Q: What does DFT (PBEsol) give for K2Au3 (Immm) (+3.6% biaxial (001) strain at constant perpendicular cell length)?
A: The DOS within ~0.2 eV of EF is 0.213 states/eV per atom, the E(ε) − E(0) is 26.54 meV per atom and the avg. in-plane stress (+ = tension) is 4.312 GPa.